First-principles data

According to PBE against the same structure, c-Zr3N4 [I-43d] (compare: structure) has an energy with respect to the lower-energy polymorph reported for the trial (PBE) of 51 meV per atom.
At the PBE against the same structure level, Rb2KScF6 [R3] (compare: structure) shows an energy with respect to the lower-energy polymorph reported for the trial (PBE) of 23 meV per atom.